an O vacancy with 2 H atoms added near the interface between amorphous HfO$_2$ and monolayer WS$_2$ (1.1 Å into the amorphous HfO2 from interface 1) was studied in HISS (remark: one site in one model; a metastable level in HSE06; the passivant doesn't stay bonded at the defect; the same calculation in HSE06 missed its lab check), where its trap level E$_t$(+3/+2) measured from E$_V$ of the WS$_2$ monolayer equals 0.22 eV.